Compound; Space group; Functional; Remark; Energy of mixing from Tl3AsSe3 and Tl3AsS3 in the R3m structure [meV/atom]
AsS2SeTl3; Cm, No. 8; r²SCAN; doubtful: the cell and its end members may not have kept one structure; 1.901